Calculated properties

Formula; Symmetry; System; Method; Remark; Surface energy γ [J/m^2]
Cu2MgSnTe4(110) surface; I-42m, tetragonal; -; r²SCAN+rVV10; may be polar; 0.53
CuAlTeS(102) surface; I212121, orthorhombic; -; r²SCAN; -; 0.43
Pt4Au5(107) surface; I4/mmm, tetragonal; -; r²SCAN+rVV10; -; 1.65
B-Nb2O5; C2/c; (100) surface; r²SCAN; -; 0.94